| Formula | System | Theory | Remark | Energy of the transition state relative to the gas-phase reactant [eV] |
|---|---|---|---|---|
| reaction Ru(CH2CHCHCH2)(PhEt)* → Ru(CH2CHCCH2)(PhEt)* + H* on Ru(10-15) precovered with 1.2 PhEt per nm² | 1.69 nm² cell, PhEt: ethylbenzene | optB88-vdW//rev-vdW-DF2 | the same calculation in rev-vdW-DF2 missed its lab check on clean surfaces' barriers | -4.09 |